Within r²SCAN, AsCu3Te4 (#121) is found to have a computed energy gap of 0.0 eV.
CaH3Li (#167) was studied in r²SCAN, where its computed energy gap equals 3.0 eV.
Within HSEsol, MoSi2-type Al2Os is found to have a computed energy gap of 1.0 eV.
Within HSE, Li8MnO6 (#148) is found to have a computed energy gap of 3.9 eV.